- Si₅GeP₆, nanosheet: GGA-PBEsol (remark: doubtful: it includes the strain energy of another functional's geometry) enthalpy of mixing from the two-dimensional end members GeP and SiP of the same structure type 3.728 meV per atom